First-principles data

the learned potential PET-MAD (on structures that it relaxed and DFT didn't) gives BeCa2Ge2O7 (P-421m) (ion: Cu, by: interstitial) a Cu interstitial migration energy E_m (machine learning interatomic potential) of 2.37 eV and a ML-potential 3D percolation barrier for interstitial Cu migration of 2.42 eV.
the learned potential PET-MAD (on structures that it relaxed and DFT didn't) predicts that beta-LuBO3 (ion: Cu, by: interstitial) has a Cu interstitial migration energy E_m (machine learning interatomic potential) of 0.32 eV and a ML-potential 3D percolation barrier for interstitial Cu migration of 1.08 eV.
the learned potential PET-MAD (on structures that it relaxed and DFT didn't) gives Ta4Ba5O15 (P-3m1) (ion: Cu, by: interstitial) a Cu interstitial migration energy E_m (machine learning interatomic potential) of 1.50 eV.